First-principles data

Crystal & Symmetry & System & Method & Remark & ⁶⁹Ga isotropic hyperfine coupling [MHz] & Anisotropic part (A∥ − a$_{iso}$)/2 of the ⁶⁹Ga hyperfine interaction [MHz] \\
\hline
zinc-blende GaAs & - & As–B complex ($\mathrm{As_{Ga}}$–$\mathrm{B_{Ga}}$), charge +1, spin 1/2, about Cs symmetry, nucleus: Ga with 4 As at 2.45 to 2.46 Å, 10.52 Å from the atom with the most spin & PBEsol on HSE06 geometries & the isotropic part lacks core polarization & 55.0 & 1.98 \\
α-GaN & - & Fe–P complex ($\mathrm{Fe_{Ga}}$–$\mathrm{P_{N}}$), charge -1, spin 2, about Cs symmetry, nucleus: Ga with 4 N at 1.90 to 1.96 Å, 3.27 Å from the atom with the most spin, mean of 2 alike & HSE06 & the isotropic part lacks core polarization & 8.12 & 0.66 \\
low quartz (SiO$_2$) & - & Ga–Mg complex ($\mathrm{Ga_{Si}}$–$\mathrm{Mg_{Si}}$), charge 0, spin 1/2, about C1 symmetry, nucleus: Ga with 4 O at 1.74 to 2.21 Å, part of the defect, 3.55 Å from the atom with the most spin & PBEsol on HSE06 geometries & the isotropic part lacks core polarization & -0.80 & 0.32 \\
rutile TiO$_2$ & P4$_2$/mnm, tetragonal & Ga–vacancy complex ($\mathrm{Ga_{Ti}}$–$\mathrm{Vac_{O}}$), charge 0, spin 1/2, about C1 symmetry, nucleus: Ga with 5 O at 1.83 to 1.95 Å, part of the defect, 7.3 Å from the atom with the most spin & HSE06 & the defect's images may have set the spin's place; the isotropic part lacks core polarization & 0.38 & -0.03 \\
beta-Ga2O3 & C2/m & N on O's site next to Sn on Ga's site, charge +1, spin 1/2, on the Ga site with 6 O at a mean 2.00 Å and the O site with 3 Ga at a mean 1.87 Å, about Cs symmetry, nucleus: Ga with 3 O at 1.82 to 1.85 Å and 1 N at 1.89 Å, 1.89 Å from the atom with the most spin, mean of 2 alike & PBEsol on HSE06 geometries & the isotropic part lacks core polarization & -94.9 & 2.17 \\
wurtzite AlN & - & Ga–H complex ($\mathrm{Ga_{Al}}$–$\mathrm{H_{i}}$), charge 0, spin 1/2, about Cs symmetry, nucleus: Ga with 4 N at 1.94 to 1.95 Å, part of the defect, 2.46 Å from the atom with the most spin & DD-PBE0 on HSE06 geometries & this charge is never the stable one; the isotropic part lacks core polarization & 18.7 & 1.36 \\
rutile GeO$_2$ & P4$_2$/mnm, tetragonal & Al–Ga complex ($\mathrm{Al_{Ge}}$–$\mathrm{Ga_{Ge}}$), charge -1, spin 1/2, about Cs symmetry, nucleus: Ga with 6 O at 1.89 to 2.05 Å, part of the defect, 2.05 Å from the atom with the most spin & PBEsol on HSE06 geometries & the isotropic part lacks core polarization & -35.9 & -0.46 \\
zinc-blende GaP & - & Si–Si complex ($\mathrm{Si_{Ga}}$–$\mathrm{Si_{Ga}}$), charge +1, spin 1/2, about C2v symmetry, nucleus: Ga with 4 P at 2.36 to 2.37 Å, 6.69 Å from the atom with the most spin, mean of 2 alike & DD-PBE0 on HSE06 geometries & the isotropic part lacks core polarization & 10.1 & 0.19 \\